{"compound": "La2Pd4Ge3P", "space_group": "P-4m2", "method": "r²SCAN", "remark": "metallic, and in good metals electrons carry most of the heat", "K/μ": 3.36, "vl [km s⁻¹]": 4.45, "shear wave velocity [km s⁻¹]": 2.06, "average sound speed v_avg [km s⁻¹]": 2.32, "θ_Debye [K]": 258, "amorphous limit of the lattice thermal conductivity [W/mK]": 0.66}
{"compound": "LaAu2Ga2", "space_group": "P4/nmm", "method": "r²SCAN", "remark": "metallic, and in good metals electrons carry most of the heat", "K/μ": 2.99, "vl [km s⁻¹]": 3.70, "shear wave velocity [km s⁻¹]": 1.78, "average sound speed v_avg [km s⁻¹]": 2.00, "θ_Debye [K]": 217, "amorphous limit of the lattice thermal conductivity [W/mK]": 0.53}